Calculations on CrB-type HfAl (space group Cmcm, no. 63) (at 10 GPa) with r²SCAN yield a distance from hafnium to the furthest atom in its first coordination sphere of 3.204 Å and a volumetric change of -6.713 %.

With LAK, we obtain for InAl$_{7}$N$_{8}$ (space group P3m1, no. 156) (on the lattice of GaAl7N8) a hole conductivity effective mass (directional harmonic mean) of 0.906 m_e.